MoS2, sheet, two layers, parallel, S over a hollow / HSEsol / calculated bandgap energy: 1.78 eV
Se2W, atomically thin sheet, double layer, 180° relative rotation, Se facing a hollow of the other layer / DFT-LDA / calculated bandgap energy: 1.42 eV